GeAsSe (space group Pnna), I dopant on a Se site by DD-RSH-CAM (remark: this method missed its lab check) -> (-/+) defect level above the top of the valence band 1.73 eV, (-/+) defect level below the bottom of the conduction band 0.76 eV